Calculated properties

formula & space group & system & method & result \\
\hline
Ti$_{3}$VSi$_{3}$Ge & Pm & - & PBEsol & calculated energy gap 0.00 eV \\
Ti$_{2}$FeMnO$_{6}$ & R3 & under 4.5 GPa & SevenNet-l3i5 (machine-learned potential) & V/N 10.7 Å³/atom \\
HfPd2 & I4/mmm & - & PET-OMAD-S (machine-learned potential) & min. optical phonon freq. at Γ (imag. as negative) 130.8 cm^-1 \\
Sn$_{2}$Pb$_{3}$O$_{7}$ & I4/mmm & under 5 GPa & optB88-vdW & V/N 14.7 Å³/atom \\